Calculated properties

Task: estimate the HSE06 result for RbAg3Mg4Sb4 (I4mm) (remark: doubtful: it includes the strain energy of another functional's geometry).
Answer: alloy formation enthalpy from the P4/nmm parent compounds RbMgSb and AgMgSb 58.97 meV/atom

Task: estimate the PET-OMAD-S (machine-learned potential) result for tetragonal RbAgMg₂Sb₂ (P4mm) (remark: doubtful: the cell and its end members may not have kept one structure).
Answer: alloy formation enthalpy from the P4/nmm parent compounds RbMgSb and AgMgSb 56.21 meV/atom